First-principles data

Task: estimate the GW (G0W0 from PBEsol) result for a (10-10)-oriented KRhSe2 surface [P-3m1, No. 164] (thickness t = 16.5 Å).
Answer: calculated band-gap energy 1.17 eV

Q: What does MS1 give for a (11-20)-oriented BaCaAu2As2 surface [P-3m1, No. 164] (thickness t = 6.7 Å)?
A: The calculated band-gap energy is 0.00 eV.